DFT results

Ir2HfSn (space group #194)
functional: DFT-r2SCAN
λ_dip (reflectance): 670 nm
reflectance at the dip: 42 %

Rb3Tl3MgBr8 (space group #166)
functional: r²SCAN+rVV10
minimum magnesium–bromine bond distance d_min: 2.73 angstrom
minimum thallium–bromine bond distance d_min: 3.29 angstrom
minimum rubidium–bromine bond distance d_min: 3.34 angstrom